Calculated properties

scandium titanium nitride (ScTi4N5) (space group I4/m), spin-orbit: if heavy by anisotropic Eliashberg theory in r2SCAN -> anisotropic Eliashberg Tc with the r2SCAN functional (incl. SOC correction, if any) 10.3 K